With DFT (PBE), we obtain for a two-dimensional crystal of SnNbS$_{4}$ (C2/m, monoclinic) (2 layers) a vacuum work function of 5.80 eV.
Calculations on a (100) film of IrPtSi2 (about 7 Å thick (on the ordered crystal's own axes), with Co for the outermost Ir) with DFT (LDA) yield a vacuum work function of 4.91 eV.
Calculations on a two-dimensional crystal of SnTaS$_{2}$Se$_{2}$ (Pm, monoclinic) (2 layers) with r2SCAN+rVV10 (remark: doubtful) yield a vacuum work function of 5.37 eV.
Calculations on a (11$\bar{2}$0) slab of SnHf (about 8 Å thick, with Li for the outermost Hf) with DFT (PBE) yield a vacuum work function of 3.52 eV.
Calculations on a two-dimensional crystal of W$_{2}$NbS$_{6}$ (Cm, monoclinic) (2 layers) with rev-vdW-DF2 yield a vacuum work function of 6.01 eV.
Calculations on a two-dimensional crystal of HfTe$_{5}$ (Cmcm, orthorhombic) (2 layers) with r2SCAN+D3(BJ) yield a vacuum work function of 4.36 eV.
With DFT (PBE), we obtain for a (100) slab of SnNiAg$_{2}$ (P4/nmm, tetragonal) (8.4 Å film) a vacuum work function of 4.43 eV.
With DFT (r2SCAN), we obtain for a (100) slab of Al$_{2}$NiNb (I$\bar{4}$m2, tetragonal) (5.7 Å film) a vacuum work function of 4.28 eV.
With DFT (PBEsol), we obtain for a (001) slab of beta-Sn (I4$_{1}$/amd, tetragonal) (8.7 Å film) a vacuum work function of 4.05 eV. When Sn (I41/amd) is measured, the work function is 4.4 eV (W0 in W = W0 + alpha T, extrapolated to 0 K, thermionic emission).
Calculations on a (010) slab of Al$_{2}$Ni (P2$_{1}$/m, monoclinic) (4.2 Å film) with DFT (PBE) yield a vacuum work function of 4.41 eV.
With DFT (PBEsol), we obtain for a (11$\bar{2}$0) slab of CuNb (P6$_{3}$/mmc, hexagonal) (4.0 Å film) a vacuum work function of 4.26 eV.
Calculations on a (110) slab of rock-salt TiC (Fm$\bar{3}$m, cubic) (15.3 Å film) with vdW-DF2 yield a vacuum work function of 4.02 eV. As measured, the (110) surface of TiC (Fm-3m) has a work function of 3.7 eV ((110) face).